{"compound": "amorphous GaZnO_x (Ga/Zn = 1/1)", "system": "Ga atom (neighbours O at 1.85, 1.90 and 1.90 Å; nearest metal Zn at 2.89 Å; 1.77 Å from the defect) with the most spin in its sphere at an O vacancy (charge +1; the missing O was bonded to 2 Ga and 2 Zn; nearest metals Ga at 1.8 Å, Ga at 1.8 Å, Zn at 2.3 Å, Zn at 2.4 Å and Zn at 3.5 Å)", "method": "LAK on r²SCAN geometries", "remark": "a learned potential made the glass; this form is never the stable one in HSE06", "net s spin on the atom (in its PAW sphere) [electrons]": 0.100, "net p spin on the atom (in its PAW sphere) [electrons]": 0.085, "net d spin on the atom (in its PAW sphere) [electrons]": 0.010}
{"compound": "amorphous InGaO_x (In/Ga = 3/1)", "system": "O atom (neighbours Ga at 1.92 Å (which has 5 O), In at 2.11 Å (6 O), In at 2.14 Å (6 O), In at 2.63 Å (6 O); 2.02 Å from the defect) at an O vacancy (charge +1; the missing O was bonded to 3 In and 1 Ga; nearest metals Ga at 1.7 Å, In at 1.9 Å, In at 2.4 Å, In at 3.2 Å and Ga at 3.4 Å)", "method": "LAK on r²SCAN geometries", "remark": "a learned potential made the glass; it may ionize in a larger cell; this form is never the stable one in HSE06", "net s spin on the atom (in its PAW sphere) [electrons]": 0.005, "net p spin on the atom (in its PAW sphere) [electrons]": 0.039}
{"compound": "melt-quenched amorphous InGaZnO4 (quench rate 3 K/ps)", "system": "O atom (neighbours Ga at 1.81 Å (which has 3 O), Zn at 1.89 Å (4 O), In at 2.16 Å (6 O); 2.97 Å from the defect) at an O vacancy (charge +1; the missing O was bonded to 1 In, 1 Ga and 2 Zn; nearest metals Ga at 1.8 Å, Zn at 2.1 Å, Zn at 2.5 Å, In at 2.6 Å and Ga at 3.5 Å)", "method": "LAK on r²SCAN geometries", "remark": "a learned potential made the glass; it may ionize in a larger cell; this form is never the stable one in HSE06", "net s spin on the atom (in its PAW sphere) [electrons]": 0.005, "net p spin on the atom (in its PAW sphere) [electrons]": 0.047}
{"compound": "amorphous indium gallium zinc oxide with an atomic ratio of In:Ga:Zn = 5:1:3", "system": "In atom (neighbours O at 2.03, 2.05, 2.10 and 2.12 Å; nearest metal In at 3.18 Å; 2.35 Å from the defect) at an O vacancy (charge +1; the missing O was bonded to 4 In; nearest metals In at 2.0 Å, In at 2.3 Å, In at 2.4 Å, In at 2.6 Å and In at 3.7 Å)", "method": "LAK on r²SCAN geometries", "remark": "a learned potential made the glass; it may ionize in a larger cell; this form is never the stable one in HSE06", "net s spin on the atom (in its PAW sphere) [electrons]": 0.003, "net p spin on the atom (in its PAW sphere) [electrons]": 0.000, "net d spin on the atom (in its PAW sphere) [electrons]": 0.003}
{"compound": "amorphous In-Ga-Zn oxide (In:Ga:Zn = 1:1:2)", "system": "O atom (neighbours Ga at 1.81 Å (which has 4 O), Zn at 1.95 Å (4 O), In at 2.06 Å (4 O); 2.77 Å from the defect) at an O vacancy holding one H (charge 0; as H on metal; the missing O was bonded to 2 Ga and 1 Zn; nearest metals In at 1.9 Å, Zn at 2.2 Å, Ga at 2.7 Å, In at 3.0 Å and Ga at 3.1 Å)", "method": "HSE06 on r²SCAN geometries", "remark": "a learned potential made the glass; it may ionize in a larger cell; this form is never the stable one in HSE06", "net s spin on the atom (in its PAW sphere) [electrons]": 0.008, "net p spin on the atom (in its PAW sphere) [electrons]": 0.070}
{"compound": "amorphous indium gallium zinc oxide with an atomic ratio of In:Ga:Zn = 1:3:2", "system": "In atom (neighbours O at 2.04, 2.10, 2.14, 2.15 and 2.23 Å; nearest metal Ga at 3.01 Å; 4.62 Å from the defect) at an O vacancy (charge +1; the missing O was bonded to 1 In and 2 Ga; nearest metals Ga at 1.8 Å, Ga at 1.8 Å, In at 2.5 Å, Ga at 3.0 Å and Zn at 3.2 Å)", "method": "r²SCAN", "remark": "a learned potential made the glass; this form is never the stable one in HSE06", "net s spin on the atom (in its PAW sphere) [electrons]": 0.001, "net p spin on the atom (in its PAW sphere) [electrons]": 0.001, "net d spin on the atom (in its PAW sphere) [electrons]": 0.001}
{"compound": "amorphous GaZnO_x (Ga/Zn = 5/1)", "system": "Ga atom (neighbours O at 1.80, 1.85 and 1.87 Å; nearest metal Ga at 2.74 Å; 1.58 Å from the defect) at an O vacancy (charge +1; the missing O was bonded to 3 Ga and 1 Zn; nearest metals Ga at 1.6 Å, Ga at 1.9 Å, Zn at 2.6 Å, Ga at 2.8 Å and Ga at 3.6 Å)", "method": "HSE06 on r²SCAN geometries", "remark": "a learned potential made the glass; this form is never the stable one in HSE06", "net s spin on the atom (in its PAW sphere) [electrons]": 0.037, "net p spin on the atom (in its PAW sphere) [electrons]": 0.076, "net d spin on the atom (in its PAW sphere) [electrons]": 0.023}
{"compound": "amorphous InZnO_x (In/Zn = 5/1)", "system": "Zn atom (neighbours O at 1.94, 2.03 and 2.07 Å; H at 1.72 and 1.77 Å; nearest metal Zn at 2.82 Å; 1.72 Å from the defect) at an O vacancy holding two H (charge +1; as two H on metals; the missing O was bonded to 4 In and 1 Zn; nearest metals Zn at 1.9 Å, In at 2.4 Å, In at 2.6 Å, In at 2.8 Å and In at 2.8 Å)", "method": "HSE06 on r²SCAN geometries", "remark": "a learned potential made the glass; the structure isn't a minimum in HSE06; this form is never the stable one in HSE06", "net s spin on the atom (in its PAW sphere) [electrons]": -0.013, "net p spin on the atom (in its PAW sphere) [electrons]": -0.004, "net d spin on the atom (in its PAW sphere) [electrons]": 0.061}